Simulation summary

4H-SiC [#186], complex formed by Be incorporated on the Si sublattice and Cl incorporated on the C sublattice (Be_Si–Cl_C), 4H polytype, charge 0, spin 1/2, on the hexagonal site of C and the quasi-cubic site of Si, about C1 symmetry, nucleus: C with 4 Si at 1.86 to 1.90 Å, 4.38 Å from the atom with the most spin
functional: r2SCAN on HSE06 geometries
remark: in a test radical the isotropic part was over 25% off the all-electron value
carbon-13 contact hyperfine coupling: 26.9 MHz
¹³C anisotropic hyperfine parameter b (A∥ = a + 2b): 0.98 MHz

C [#227], divacancy (v_C–v_C), charge -1, spin 1/2, about Cs symmetry, nucleus: C with 3 C at 1.50 Å, 2.64 Å from the atom with the most spin
functional: HSE06 hybrid DFT
remark: may be spin-contaminated
carbon-13 contact hyperfine coupling: 258 MHz
¹³C anisotropic hyperfine parameter b (A∥ = a + 2b): 45.5 MHz
spin density integrated over the atom's Voronoi cell: 0.438 electrons
l = 0 projected spin population in the atom's PAW sphere: 0.043 electrons
integrated p spin density inside the atomic PAW sphere: 0.251 electrons